Calculated properties

* amorphous In-Ga-Zn-O (In:Ga:Zn = 3:2:1), O atom (neighbours Ga at 1.84 Å (which has 4 O), In at 2.11 Å (6 O), In at 2.14 Å (5 O); 2.73 Å from the defect) at an O vacancy (charge 0; the missing O was bonded to 1 In and 2 Ga; nearest metals In at 1.7 Å, Ga at 1.8 Å, Ga at 2.6 Å, Ga at 3.1 Å and In at 3.8 Å): LAK on r²SCAN geometries (remark: such values missed their lab check; a learned potential made the glass; the sign means little, as η is near 1) ¹⁷O quadrupolar coupling constant C_Q -3.40 MHz, asymmetry parameter of the nuclear quadrupole interaction 0.94